When Br5CK2OOs (Pnma, orthorhombic) is calculated with r2SCAN+rVV10, the occupation n_3p per K atom is 6.0, the centroid of the occupied K 3p PDOS (E_VBM = 0) is -12.82 eV, the occupation n_5d per Os atom is 6.4, the centroid of the occupied Os 5d PDOS (E_VBM = 0) is -2.61 eV, the occupation n_2p per C atom is 2.2 and the centroid of the occupied C 2p PDOS (E_VBM = 0) is -6.02 eV.